Within r²SCAN+rVV10, BiRb₃Se₃ (P2₁3, No. 198) is found to have a density of 4.55 g/cm³, an energy above competing phases of -55 meV/atom and a cohesive energy of 3.00 eV/atom.
GdTi16Ge15O47N (P1) was studied in r²SCAN+U+rVV10, where its density equals 4.28 g/cm³ and its energy above competing phases equals 139 meV/atom.
CsS₄ScZn₂ (P3̄m1, No. 164) was studied in r²SCAN+rVV10, where its density equals 4.04 g/cm³, its energy above competing phases equals 63 meV/atom and its cohesive energy equals 4.03 eV/atom.
C₁₅Ca₂Sc₂Th₂Y₆ (P2/m, No. 10) was studied in GGA-PBEsol, where its density equals 5.34 g/cm³, its energy above competing phases equals 74 meV/atom and its states at Fermi level equals 0.41 per eV per atom.
Within r²SCAN+U, ZnNiWO6 (P42nm) is found to have a density of 7.36 g/cm³ and an energy above competing phases of 167 meV/atom.
Within r²SCAN, Al₃LiSe₁₄Y₆ (P3, No. 143) is found to have a density of 5.06 g/cm³, an energy above competing phases of 32 meV/atom and a cohesive energy of 4.78 eV/atom.
Within r²SCAN+rVV10, Al2BiAs (I-42d) is found to have a density of 5.23 g/cm³, an energy above competing phases of 44 meV/atom and a cohesive energy of 3.53 eV/atom.
NaNbO3 (P2/c) was studied in r²SCAN, where its density equals 3.84 g/cm³ and its cohesive energy equals 5.87 eV/atom. Experimentally, NaNbO3 (orthorhombic, Pbcm) has a density of 4.55 g/cm³.